With r2SCAN+rVV10, we obtain for adsorbed H2O2 on CH3-terminated amorphous SiO2, with 4.1 CH3 per nm² bonded to surface Si (molecularly adsorbed at 0.69 per nm²) (remark: not checked against measurements; one small patch, and a learned potential made the glass; at best metastable, as a reacted form is lower in r2SCAN+rVV10) an adsorption energy, defined as E(adsorbate/surface) − E(surface) − E(free adsorbate) of -0.57 eV.

With HSE06-D3//r2SCAN+rVV10, we obtain for ZnEt2 adsorbed on bare monoclinic HfO2(001) (molecularly adsorbed at 0.95 per nm²) (remark: not checked against measurements; the surface is metastable, as it has a lower form) an adsorption energy, defined as E(adsorbate/surface) − E(surface) − E(free adsorbate) of -1.97 eV.

With r2SCAN+rVV10, we obtain for Te(tBu)2 adsorbed on bare Cu(111) (molecularly adsorbed at 0.67 per nm²) (remark: this method missed its lab check) an adsorption energy, defined as E(adsorbate/surface) − E(surface) − E(free adsorbate) of -1.66 eV.

Calculations on NF3 adsorbate on a hydroxylated α-Al2O3(0001) surface with a bridging OH coverage of 15.3 per nm² (molecularly adsorbed at 0.73 per nm²) with HSE06-D3//r2SCAN+rVV10 (remark: not checked against measurements) yield an adsorption energy, defined as E(adsorbate/surface) − E(surface) − E(free adsorbate) of -0.18 eV.